PBEsol (partly with r²SCAN force constants) + T-matrix and Boltzmann transport gives interstitial magnesium in zinc-blende silicon carbide (q = +2, no scattering by free electrons or holes) (remark: the same calculation in r2SCAN missed its lab check on dopants that give free carriers; the defect's scattering is probably a little low; may not be converged in the phonon mesh) a defect concentration giving ΔκL/κL,0 = −10% at 300 K of 6.7e+18 cm⁻³ and a defect concentration giving ΔκL/κL,0 = −50% at 300 K of 1.2e+20 cm⁻³.